Simulation summary

* fcc Al symmetric tilt Σ5 (310)/[001] GB with H solute, solute concentration at the boundary of 1 atom/1.01 nm²: PBEsol (remark: the same calculation in r2SCAN missed its lab check) minimum segregation energy over all sites, relative to an interstitial site in bulk Al (negative if bound) -0.27 eV